Simulation summary

formula & case & functional & remark & transition-state energy referenced to the reactants at infinite separation [eV] & activation barrier from the adsorbed state [eV] \\
\hline
amorphous SiO2 with 4.1 OH per nm² & reaction [C11H19O2]* + MoCl5 → Cl* + [C11H19O2]MoCl4* at a full inhibitor layer of 2,2,6,6-tetramethyl-3,5-heptanedione (enol) (bound by Hthd + OH* → C11H19O2* + H2O; 1.4 per nm²), less one molecule per cell,, 1.45 nm² cell & HSE06-D3(BJ)//r²SCAN+rVV10 & not checked against measurements; from a constrained structure, not a true saddle; one patch of a glass that a learned potential made; the slab has a lower form & 3.05 & 4.35 \\